Calculated properties

As on Ga's site near the interface of Al2O3 on As-terminated In0.5Ga0.5As(001), 2.3 Å into the In0.5Ga0.5As from interface 1, the upper As-terminated (001) face of In0.5Ga0.5As against Al2O3
functional: HSE06 hybrid DFT
remark: one site in one model; this method missed its lab check
thermodynamic charge transition level ε(+2/+1) referenced to the In0.5Ga0.5As valence band maximum: 0.01 eV
thermodynamic charge transition level ε(+1/0) referenced to the In0.5Ga0.5As valence band maximum: 0.21 eV